vacuum-separated ZrO2 (111) slab containing 6 cation planes and constructed from the non-centrosymmetric orthorhombic structure (space group Pca2_1), polarization along c, 1 OH⁻ added on the face P points toward and 1 H⁺ on the face it points away from, 2 Gd replacing Zr with 1 O vacancy per 46 Å² cell, dopants in the first cation layer of the face P points away from by r2SCAN+rVV10 (remark: this method missed its lab check; includes a lasting rearrangement of the host; the doped film is only metastable with the dopants in the middle) => dopant segregation energy ΔE_seg from the slab centre (negative when favoured) -0.667 eV per Gd